When an O vacancy (charge +2; 0.4 Å into the amorphous HfO2 from the interface; nearest its centre are Zn at 2.0 Å, O at 2.3 Å and In at 2.3 Å) in a stack of amorphous In₃GaZn₂O₈ capped with amorphous HfO₂ is calculated with PBEsol on HSE06 geometries (remark: atoms' shifts narrowly missed their lab check; one small model of the interface; includes a wider rearrangement of the stack; atoms move off their sites), the initial-state Zn 2p binding energy shift due to the defect, for a single atom 2.0 Å from the defect centre is 0.48 eV, the initial-state O 1s binding energy shift due to the defect, for a single atom 2.3 Å from the defect centre is 0.57 eV, the initial-state In 3d binding energy shift due to the defect, for a single atom 2.3 Å from the defect centre is 0.41 eV, the initial-state O 1s binding energy shift due to the defect, for a single atom 2.5 Å from the defect centre is 0.32 eV, the initial-state Hf 4f binding energy shift due to the defect, for a single atom 2.6 Å from the defect centre is 0.08 eV and the initial-state O 1s binding energy shift due to the defect, for a single atom 2.6 Å from the defect centre is 0.19 eV.